r²SCAN-D4//rev-vdW-DF2 gives solid Bi(C7H14NS2)3 (C7H14NS2 has SMILES CCCCN(CC)C(=S)[S-]) (molecular solid, space group: P-1, formula units per primitive cell: 2) (remark: the same calculation in rev-vdW-DF2 missed its lab check on differences between like compounds) an enthalpy of sublimation at 298 K of 229.0 kJ/mol.
rev-vdW-DF2 gives solid Gd(C12H22NO2)3 (C12H22NO2 has SMILES CCC(C=C([O-])C(C)(C)C)=NCCOC) (hypothetical P-1 molecular crystal with 2 formula units in the primitive cell, packing taken from the Nd analog) (remark: this method missed its lab check on differences between like compounds; this functional's sublimation energies depend on the pseudopotentials) an enthalpy of sublimation at 298 K of 183.7 kJ/mol.